| Formula | Space group | Theory | Remark | E_f [eV/atom] |
|---|---|---|---|---|
| Sc2Nb2O7 | C2/m, no. 12 | HSE06 hybrid DFT | - | -3.06 |
| TaCr2N | Cmmm, no. 65 | MS1 | - | -0.18 |
| MnCo2FeN | P4/mmm | r2SCAN meta-GGA | - | -0.10 |
| AlPt2In | Cmcm, no. 63 | mBEEF | doubtful: it includes the strain energy of another functional's geometry | -0.80 |